Calculated properties

formula & case & method & remark & relative enthalpy at 298 K (vs. separated reactants) [kJ mol⁻¹] \\
\hline
reactant complex of the gas-phase abstraction Ru(dmbd)(CO)3 + O → Ru(CH3C(CH2)C(CH2)CH2)(CO)3 + OH & triplet; dmbd: 2,3-dimethylbutadiene & ωB97M-V//ωB97X-D3(BJ) & not checked against measurements & -95.6 \\
initial complex formed between NbCl$_5$ and PH$_3$ in the gas phase before protolytic cleavage to Nb(PH$_2$)Cl$_4$ and HCl & singlet & r2SCAN-D4//ωB97X-D3(BJ) & not checked against measurements & -52.7 \\
intermediate of the gas-phase ligand exchange MoOF4 + Al(N(CH3)2)3 → MoO(N(CH3)2)F3 + Al(N(CH3)2)2F & singlet, with both the old and the new bonds & PBE0-D3(BJ)//ωB97X-D3(BJ) & not checked against measurements & -169.5 \\
reactant complex of the gas-phase reaction Hf(CH3O)3Cp + SiH(OSiH3)3 → Hf(Si(OSiH3)3)(CH3O)3 + CpH & singlet; second reactant: a molecular model of a hydride; surface modeled: silica & ωB97M-V//ωB97X-D3(BJ) & not checked against measurements & -59.1 \\
product complex of the gas-phase ligand exchange Hf(N(CH3)2)4 + AlCl3 → Hf(N(CH3)2)3Cl + Al(N(CH3)2)Cl2 & singlet & r2SCAN-D4//ωB97X-D3(BJ) & not checked against measurements & -258.6 \\
reactant complex of the gas-phase reaction Hf(CH3O)(MeCp)2(CH3) + Si(O)(OSiH3)2 → Hf(OSi(OSiH3)2(cyclo[C(CH3)CHCHCHCH]))(CH3O)(MeCp)(CH3) & singlet; second reactant: a molecular model of a silanone, which is an Si=O; surface modeled: silica & ωB97M-V//ωB97X-D3(BJ) & not checked against measurements & -35.0 \\
entrance-channel complex of the gas-phase SnCl$_2$ + Ga(CH$_3$)$_3$ → Sn(CH$_3$)Cl + Ga(CH$_3$)$_2$Cl exchange reaction & singlet & ωB97M-V//ωB97X-D3(BJ) & not checked against measurements & -12.8 \\
the reactant complex of the gas-phase abstraction Rh(EtCp)(chd) + OH → Rh(cyclo[C(CH2CH2)CHCHCHCH])(chd) + H2O & doublet; chd: 1,3-cyclohexadiene & PBE0-D3(BJ)//ωB97X-D3(BJ) & not checked against measurements & -68.3 \\
the product complex of the gas-phase ligand exchange W(CH3)6 + AlCl3 → W(CH3)5Cl + Al(CH3)Cl2 & singlet & ωB97M-V//ωB97X-D3(BJ) & not checked against measurements & -113.9 \\
entrance-channel complex of the gas-phase W(CH$_3$)$_3$F$_3$ + Al(CH$_3$)$_3$ → W(CH$_3$)$_4$F$_2$ + Al(CH$_3$)$_2$F exchange reaction & singlet & PBE0-D3(BJ)//ωB97X-D3(BJ) & not checked against measurements & -53.4 \\
entrance-channel complex of the gas-phase VCl$_4$ + Zn(C$_2$H$_5$)$_2$ → V(C$_2$H$_5$)Cl$_3$ + Zn(C$_2$H$_5$)Cl exchange reaction & doublet & PW6B95-D3(BJ)//ωB97X-D3(BJ) & not checked against measurements & -22.1 \\
product complex of the gas-phase protolysis Rh(C2H4)2Cp + PH3 → Rh(C2H4)2(PH2) + CpH & singlet & r2SCAN-D4//ωB97X-D3(BJ) & not checked against measurements & 26.8 \\
pre-reactive complex in the gas-phase reaction of HfF$_4$ with (CH$_3$)$_3$CNH$_2$ forming Hf((CH$_3$)$_3$CNH)F$_3$ and HF & singlet & ωB97M-V//ωB97X-D3(BJ) & not checked against measurements & -113.1 \\
initial complex formed between Ti(OH)Br$_3$ and H$_2$O in the gas phase before protolytic cleavage to Ti(OH)$_2$Br$_2$ and HBr & singlet & ωB97M-V//ωB97X-D3(BJ) & not checked against measurements & -37.2 \\
reactant complex of the gas-phase oxidative addition Rh(EtCp) + CH3CH2I → Rh(C2H5)(EtCp)I & triplet & PW6B95-D3(BJ)//ωB97X-D3(BJ) & not checked against measurements & -100.0 \\
the reactant complex of the gas-phase addition W((CH3)3CN)2(N(CH3)2)2 + CH3OH → W((CH3)3CNH)((CH3)3CN)(N(CH3)2)2(CH3O) & singlet & PBE0-D3(BJ)//ωB97X-D3(BJ) & not checked against measurements & -27.4 \\
MoH(CH$_2$CHCH$_2$)$_3$···BH$_2$CH$_2$CHCH$_2$ product complex formed by gas-phase ligand exchange between Mo(CH$_2$CHCH$_2$)$_4$ and BH$_3$ & singlet & PBE0-D3(BJ)//ωB97X-D3(BJ) & not checked against measurements & -134.9 \\
entrance-channel complex of the gas-phase Ti(C$_2$H$_5$)Cl$_3$ + Zn(C$_2$H$_5$)$_2$ → Ti(C$_2$H$_5$)$_2$Cl$_2$ + Zn(C$_2$H$_5$)Cl exchange reaction & singlet & PW6B95-D3(BJ)//ωB97X-D3(BJ) & not checked against measurements & -13.2 \\
reactant complex of the gas-phase abstraction Sc(Me-amd)3 + H → Sc(CH3NC(CH2)NCH3)(Me-amd)2 + H2 & doublet; Me-amd: N,N'-dimethylacetamidinate & r2SCAN-D4//ωB97X-D3(BJ) & not checked against measurements & -12.6 \\
Ti(CH$_3$)$_2$F$_2$···Al(CH$_3$)$_2$F product complex formed by gas-phase ligand exchange between Ti(CH$_3$)F$_3$ and Al(CH$_3$)$_3$ & singlet & r2SCAN-D4//ωB97X-D3(BJ) & not checked against measurements & -114.7 \\
reactant complex of the gas-phase abstraction Nb((CH3)3CN)(N(CH3)2)3 + OH → Nb((CH3)3CN)(CH3NCH2)(N(CH3)2)2 + H2O & doublet & ωB97M-V//ωB97X-D3(BJ) & not checked against measurements & -200.2 \\
the product complex of the gas-phase protolysis RuCp2 + HBr → RuCpBr + CpH & singlet & ωB97M-V//ωB97X-D3(BJ) & not checked against measurements & 34.5 \\
reactant complex of the gas-phase ligand exchange Co(EtCp)2 + AlH3 → CoH(EtCp) + AlH2(EtCp) & doublet & PBE0-D3(BJ)//ωB97X-D3(BJ) & not checked against measurements & -27.2 \\
product complex of the gas-phase silylation Al(N(CH$_3$)$_2$)3 + Si$_2$H$_6$ → Al(N(CH$_3$)$_2$)2(SiH$_3$) + SiH$_3$N(CH$_3$)$_2$ & singlet & ωB97M-V//ωB97X-D3(BJ) & not checked against measurements & -64.6 \\
reactant-side complex (gas-phase silylation, NiCl$_2$ + Si$_2$Cl$_6$ → Ni(SiCl$_3$)Cl + SiCl$_4$) & triplet & PW6B95-D3(BJ)//ωB97X-D3(BJ) & not checked against measurements & -41.9 \\
reactant complex of the gas-phase abstraction Ir(Me-amd)(CO)2 + H → Ir(CH3NC(CH2)NCH3)(CO)2 + H2 & doublet; Me-amd: N,N'-dimethylacetamidinate & PW6B95-D3(BJ)//ωB97X-D3(BJ) & not checked against measurements & -132.2 \\
initial complex formed between Ga(CH$_3$O)(CH$_3$)$_2$ and CH$_3$OH in the gas phase before protolytic cleavage to Ga(CH$_3$O)$_2$(CH$_3$) and CH$_4$ & singlet & ωB97M-V//ωB97X-D3(BJ) & not checked against measurements & -60.6 \\
reactant complex of the gas-phase protolysis Al(CH3CH(CH3)O)(CH3)2 + CH3CH2OH → Al(CH3CH(CH3)O)(CH3CH2O)(CH3) + CH4 & singlet & ωB97M-V//ωB97X-D3(BJ) & not checked against measurements & -87.6 \\
initial complex formed between MoOCl$_3$ and HCOOH in the gas phase before protolytic cleavage to MoO(HCOO)Cl$_2$ and HCl & doublet & PBE0-D3(BJ)//ωB97X-D3(BJ) & not checked against measurements & -88.0 \\
the reactant complex of the gas-phase oxidative addition RhCl3 + H2O → RhH(OH)Cl3 & singlet & PW6B95-D3(BJ)//ωB97X-D3(BJ) & not checked against measurements; a ground state's spin is unsure & -92.9 \\
reactant complex of the gas-phase reaction HfCp2Cl2 + Si(NH2)4 → Hf(NHSi(NH2)3)Cp2Cl + HCl & singlet; second reactant: a molecular model of an amino group; surface modeled: silicon nitride & PBE0-D3(BJ)//ωB97X-D3(BJ) & not checked against measurements & -29.0 \\
initial complex formed between BCl$_3$ and CH$_3$CH$_2$OH in the gas phase before protolytic cleavage to BCl$_2$OCH$_2$CH$_3$ and HCl & singlet & ωB97M-V//ωB97X-D3(BJ) & not checked against measurements & -57.0 \\